{"formula": "Ag₂CdGeSeS₃", "sg": "Cm", "xc": "DFT-PBEsol", "maximum phonon frequency at Γ (simulation cell) [cm^-1]": 359.3, "Ag₂CdGeS₄–Ag₂CdGeSe₄ mixing energy (I4̄2m endmembers as reference) [meV/atom]": 1.519}
{"formula": "ordered Na₀.₇₅Li₀.₂₅Cl₀.₅I₀.₅", "sg": "C2", "xc": "DFT-r2SCAN", "maximum phonon frequency at Γ (simulation cell) [cm^-1]": 350.4, "Li₂ClI–Na₂ClI mixing energy (I4̄2d endmembers as reference) [meV/atom]": -0.431}
{"formula": "wurtzite magnesium monosulfide", "xc": "DFT-r2SCAN", "maximum phonon frequency at Γ (simulation cell) [cm^-1]": 353.1}
{"formula": "Al₃In₂NAs₄", "sg": "Imm2", "xc": "DFT-r2SCAN", "maximum phonon frequency at Γ (simulation cell) [cm^-1]": 499.2, "In₅NAs₄–Al₅NAs₄ mixing energy (Imm2 endmembers as reference) [meV/atom]": 58.58}
{"formula": "ordered BaCaSi₀.₅Ge₀.₅S₄", "sg": "Pm", "xc": "PET-MAD-S 1.6 (machine-learned potential)", "maximum phonon frequency at Γ (simulation cell) [cm^-1]": 543.1}
{"formula": "AgP₃O₆", "sg": "P2/m", "xc": "DFT-PBEsol", "maximum phonon frequency at Γ (simulation cell) [cm^-1]": 850.4}
{"formula": "lead metatantalate", "sg": "C2/m", "xc": "DFT-r2SCAN", "maximum phonon frequency at Γ (simulation cell) [cm^-1]": 838.3}
{"formula": "Ca-Pt-Bi compound CaPtBi₂", "sg": "P6̄m2", "xc": "PET-OMat-S (machine-learned potential)", "maximum phonon frequency at Γ (simulation cell) [cm^-1]": 130.7}